Computed values

| Formula | Space group | System | Functional | Thermopower at 300 K for a doping level of 1e+18 cm⁻³ [μV K⁻¹] | Thermopower at 300 K for a doping level of 1e+19 cm⁻³ [μV K⁻¹] |
|---|---|---|---|---|---|
| monoclinic ordered In₀.₇₅Ga₀.₂₅N | #8 | mobile electrons | HSE06 + spin-orbit coupling | -205 | -68 |